Computed values

Calculations on Ca2FePdH6 (space group C2/m) with Boltzmann transport with scattering in proportion to the density of states (r2SCAN's bands fitted to HSE06's, with spin-orbit coupling) yield a thermoelectric power for 10²¹ electrons/cm³ at 600 K assuming a relaxation time inversely proportional to the density of states of -50 μV K⁻¹ and a thermopower at 600 K for hole doping of 10²¹ cm⁻³ in the DOS scattering model of 115 μV K⁻¹.